Simulation summary

Q: What does transition-state theory on ωB97M-V//r2SCAN+rVV10 give for the reaction ethanedithiol → C2H5S2* + H* (by S-H scission, opening one of the surface's Si-O bonds; ethanedithiol = 1,2-ethanedithiol) on methylated a-SiO2 slab modeling SiOCH, bearing 2.8 Si-CH3 groups and 1.4 OH groups per nm² (1.45 nm² periodic slab, gas held at 10 Pa) (remark: r2SCAN+rVV10 missed its lab check on sticking probabilities; one patch of a glass that a learned potential made; the product can fall back, so it assumes a further step that takes 1 s; the slab may have a lower form)?
A: The common logarithm of the net per-site reaction rate in s⁻¹ at 150 °C, competition from other reactions ignored is -10.7, the common logarithm of the net per-site reaction rate in s⁻¹ at 250 °C, competition from other reactions ignored is -11.1, the common logarithm of the net per-site reaction rate in s⁻¹ at 350 °C, competition from other reactions ignored is -11.5 and the common logarithm of the net per-site reaction rate in s⁻¹ at 450 °C, competition from other reactions ignored is -11.7.